Simulation summary

[r2SCAN] CsO [Fm-3m], at 1 GPa (remark: doubtful: it includes the strain energy of another functional's geometry): enthalpy relative to the Immm structure = 645.8 meV/atom